| Compound | System | Functional | Remark | Result |
|---|---|---|---|---|
| amorphous InGaZnO4 of low density (4.75 g/cm³) | O atom (bonded to 1 In and 2 Ga; 2.82 Å from the defect) at an O vacancy holding one H (charge -1; as H on metal; the missing O was bonded to 1 In, 2 Ga and 1 Zn; nearest metals Ga at 1.9 Å, Ga at 2.2 Å, In at 2.3 Å, Ga at 2.9 Å and Zn at 3.0 Å) | LAK on r2SCAN geometries | such values missed their lab check; a learned potential made the glass; metals trap two of the electrons, and in HSE06 such forms are almost never as stable as charge +1 | NQCC C_Q for ¹⁷O 5.16 MHz |
| amorphous indium-gallium oxide (3:1 In:Ga) | O atom (bonded to 3 In and 1 Ga; 2.96 Å from the defect) at an O vacancy (charge +2; the missing O was bonded to 1 In and 2 Ga; nearest metals Ga at 2.0 Å, Ga at 2.1 Å, In at 2.2 Å, Ga at 3.2 Å and In at 3.2 Å) | r2SCAN | such values missed their lab check; a learned potential made the glass; the sign means little, as η is near 1 | NQCC C_Q for ¹⁷O -2.51 MHz; electric field gradient asymmetry parameter 0.92 |
| amorphous In-Ga oxide (In:Ga = 2:1) | O atom (bonded to 3 In and 1 Ga; 3.28 Å from the defect) at interstitial H (charge -1; as a hydroxyl; nearest metals Ga at 2.4 Å, In at 2.5 Å, Ga at 2.6 Å, In at 2.6 Å and In at 2.7 Å) | HSE06 on r2SCAN geometries | such values missed their lab check; a learned potential made the glass; metals trap two of the electrons, and in HSE06 such forms are almost never as stable as charge +1 | NQCC C_Q for ¹⁷O -3.93 MHz |
| amorphous In-Ga-Zn oxide (In:Ga:Zn = 1:2:1) | O atom (bonded to 2 In and 1 Ga at 1.82 to 2.08 Å), defect-free, quenched sample 3 | r2SCAN | such values missed their lab check; a learned potential made the glass | NQCC C_Q for ¹⁷O 4.92 MHz; electric field gradient asymmetry parameter 0.20 |
| Ga2O3 in the amorphous phase | O atom (bonded to 3 Ga; 3.05 Å from the defect) at an O vacancy holding two H (charge +2; as one H on metal and a hydroxyl; the missing O was bonded to 4 Ga; nearest metals Ga at 1.8 Å, Ga at 2.1 Å, Ga at 2.2 Å, Ga at 2.4 Å and Ga at 3.3 Å) | r2SCAN | such values missed their lab check; a learned potential made the glass | NQCC C_Q for ¹⁷O 5.19 MHz; electric field gradient asymmetry parameter 0.19 |
| amorphous InGaZnO_x (In/Ga/Zn molar ratio 5/1/3) | O atom (bonded to 1 In, 1 Ga and 1 Zn; 3.04 Å from the defect) at interstitial H (charge +1; as a hydroxyl; nearest metals In at 2.5 Å, In at 2.6 Å, In at 2.7 Å, In at 2.7 Å and In at 3.0 Å) | r2SCAN | such values missed their lab check; a learned potential made the glass; the sign means little, as η is near 1 | NQCC C_Q for ¹⁷O 3.43 MHz; electric field gradient asymmetry parameter 0.92 |
| amorphous Ga-Zn oxide (Ga:Zn = 1:2) | O atom (bonded to 2 Ga and 1 Zn at 1.86 to 1.93 Å), defect-free, quenched sample 1 | r2SCAN with semicore states | such values missed their lab check; a learned potential made the glass | NQCC C_Q for ¹⁷O 5.73 MHz |
| amorphous indium-zinc oxide (1:5 In:Zn) | O atom (bonded to 4 Zn; 3.51 Å from the defect) at interstitial H (charge +1; as a hydroxyl; nearest metals Zn at 2.5 Å, Zn at 2.5 Å, Zn at 2.5 Å, Zn at 2.6 Å and Zn at 2.7 Å) | LAK on r2SCAN geometries | such values missed their lab check; a learned potential made the glass | NQCC C_Q for ¹⁷O -2.30 MHz |